Calculated properties

crystal; symmetry; system; method; remark; result
uncovered (110) surface of TiO2 with the rutile structure; -; ordered monolayer of the carboxylic acid C13H23F3O2 (R-COOH → RCOO* + H*, R = 12,12,12-trifluorododecyl, H* on a surface anion); BEEF-vdW on rev-vdW-DF2 geometries; "not checked against measurements; sensitive to the slab's thickness; a small difference, which magnifies errors"; ΔE per added molecule (2.61 → 3.49 molecules/nm², ΔE < 0 favorable) -1.9 eV
argutite (GeO2); -; vanadium atom occupying a germanium lattice site, net spin 1 μB at charge 0 and 2 μB at charge -1; DD-r²SCAN; such values missed their lab check; "energy released on relaxing charge state 0 from the equilibrium geometry of charge state -1 to its own 0.94 eV; Huang–Rhys factor S for relaxation in charge state 0 from the geometry of charge state -1 11; effective mode energy in charge state 0, one-dimensional 0/-1 configuration coordinate 81 meV; energy released on relaxing charge state -1 from the equilibrium geometry of charge state 0 to its own 0.95 eV; Huang–Rhys factor S for relaxation in charge state -1 from the geometry of charge state 0 11; effective mode energy in charge state -1, one-dimensional 0/-1 configuration coordinate 80 meV"
single Ru adatom at an A step (with a square microfacet), with Mn in every third site of its edge, of Ru(0001); -; -; transition-state theory on r²SCAN+rVV10 with PBEsol's prefactor; "this method missed its lab check on barriers; the added element's arrangement is assumed"; "single-path rate of terrace migration by hopping at 25 °C 200 s⁻¹; single-path rate of terrace migration by hopping at 100 °C 23000 s⁻¹; single-path rate of terrace migration by hopping at 250 °C 5.1e+06 s⁻¹; single-path rate of terrace migration by hopping at 400 °C 1e+08 s⁻¹"
the gas-phase protolysis Nb(CH3)3Cl2 + CH3OH → Nb(CH3O)(CH3)2Cl2 + CH4; -; -; transition-state theory with Eckart tunneling on CCSD(T)//ωB97X-D3(BJ); "the same calculation in ωB97M-V missed its lab check on rates; its basis overbinds saddles with such heavy atoms, so the barrier is probably too low"; "base-10 logarithm of the limiting high-pressure rate constant k_∞ in cm³ molecule⁻¹ s⁻¹ at 100 °C -18.7; base-10 logarithm of the limiting high-pressure rate constant k_∞ in cm³ molecule⁻¹ s⁻¹ at 200 °C -17.9; base-10 logarithm of the limiting high-pressure rate constant k_∞ in cm³ molecule⁻¹ s⁻¹ at 300 °C -17.3; base-10 logarithm of the limiting high-pressure rate constant k_∞ in cm³ molecule⁻¹ s⁻¹ at 400 °C -16.9"
GaAs(110) passivated with OH on Ga and H on As, one on each top-layer atom; -; reaction O-H* + AlMe3 → O-AlMe2* + CH4 (first ligand exchange), 1.35 nm² cell; RPBE//r²SCAN+rVV10; not checked against measurements; "pre-reaction adsorption energy, negative when bound -0.46 eV; energy change on going from the separated reactants to the separated products -1.86 eV; pre-desorption reaction energy, from separated reactants to adsorbed products -1.79 eV; desorption energy of the gas-phase product -0.07 eV"
CH3OH on Rh(111) at an initial Cp coverage of 1.9 nm⁻²; -; 1.57 nm² cell; RPBE//rev-vdW-DF2; "the same calculation in rev-vdW-DF2 missed its lab check on clean surfaces; the clean surface's cell may differ in width; it binds differently on the clean surface"; shift in adsorption energy vs. the clean surface (positive if weaker) 0.03 eV
Al3Hf; I4/mmm; unsupported (112) film with a thickness of 1.41 nm, made, D022 structure, 6 atomic layers, 300 K, current along [1-10]; RPBE on rescaled r²SCAN geometries; not checked against measurements; "width-normalized ballistic conductance 6.24 G₀/nm; ballistic conductance per unit cross-sectional area 0.338 ×10¹⁵ S/m²; specific ballistic conductance (G/A) divided by its bulk value 0.745; ratio of electrical conductivity to that of the bulk for a common constant relaxation time 0.354"
hydroxylated (101) face of α-cristobalite SiO2 with 4.9 OH nm⁻² present as single silanols; -; "band of the bend of OH bonded to Hf and Si (mixed with the O-C stretch of CH3 bonded to O; one mode per cell) at the reacting site after the step O-Hf(OMe)3* + H2S → O-Hf(OMe)2(SH)* + MeOH (earlier: Hf(OMe)4 monomer binds at O-H and loses OMe as MeOH), 1.6 nm² cell"; r²SCAN+rVV10; "not checked against measurements; the product may have lower forms"; infrared intensity per cell for polarization perpendicular to the surface 220 km/mol
cyclo[CH(CH3)CH2CH2CH2CH2]* → cyclo[C(CH3)CH2CH2CH2CH2]* + H* on Ir(100); -; -; optB88-vdW//rev-vdW-DF2; not checked against measurements; surface reaction energy ΔE, each adsorbate in its own cell -0.15 eV
monoclinic O2Zr; P21/c; Ge_{Zr}-N_{O}, charge +1, on the O site with 3 Zr at 2.05 to 2.16 Å, atom: Zr with 6 O at 2.03 to 2.30 Å and 1 N at 2.26 Å, 2.3 Å from the defect; r²SCAN; -; "ground-state partial charge on zirconium from Bader analysis 2.62 e; shift in the QTAIM atomic charge of Zr from its value in the defect-free crystal -0.05 e"
O vacancy with added 2 F near the interface of amorphous SiO2 on amorphous InGaZnO4 (model 2); -; 1.3 Å into the amorphous InGaZnO4 from interface 2; r²SCAN; "one site in one model; a lower structure may be missing; not checked against measurements"; F binding energy, positive when bound, referenced to 2 separate F_i 7.0 Å into a-InGaZnO4, E_F at the VBM of a-InGaZnO4 2.54 eV
bare Mo(110); -; "band of the symmetric Mo-C stretch of CH2 bonded to C and two Mo (mixed with the skeletal bend at CH2 bonded to C and three Mo; one mode per cell) at the reacting site after the step Et* → CH2=CH2* + H* (earlier: Et is adsorbed alone), 1.1 nm² cell"; r²SCAN+rVV10; "not checked against measurements; the product may have lower forms"; infrared intensity per cell for polarization perpendicular to the surface 0.0 km/mol
HfF4(-111) slab; -; reaction Hf* + 4 F* + 4 Zn(C2H5)2(g) → Hf vacancy + Hf(C2H5)4(g) + 4 ZnF(C2H5)(g) at a top Hf atom (originally bonded to 6 F), 1.78 nm² cell; rev-vdW-DF2//r²SCAN+rVV10; r2SCAN+rVV10 missed its lab check on which materials etch; overall reaction energy per removed atom 7.17 eV
the reactant complex of the gas-phase protolysis ScCp2Cl + N2H4 → Sc(NH2NH)CpCl + CpH; -; singlet; r²SCAN-D4//ωB97X-D3(BJ); not checked against measurements; ΔH_298 with respect to the isolated reactants -106.0 kJ mol⁻¹
reaction Al(C2H5)(Cp)* → Al(Cp)* + C2H5* on Al-terminated D023-ZrAl3(110); -; -; optB88-vdW//rev-vdW-DF2; this method puts whole depositions too far uphill; surface reaction energy ΔE, each adsorbate in its own cell -0.08 eV
amorphous mixed oxide of indium, gallium and zinc in the atomic proportions 1:2:1; -; "Ga atom (neighbours O at 1.84, 1.86, 1.94, 2.11 and 2.17 Å; nearest metal Ga at 2.87 Å; 3.05 Å from the defect) at an O vacancy (charge +2; the missing O was bonded to 1 In and 2 Ga; nearest metals In at 2.4 Å, Ga at 2.4 Å, Zn at 2.7 Å, Zn at 2.8 Å and Zn at 3.0 Å)"; HSE06 on r²SCAN geometries; "such values missed their lab check; a learned potential made the glass"; "⁷¹Ga QCC (C_Q) 18.2 MHz; quadrupole asymmetry parameter η 0.29"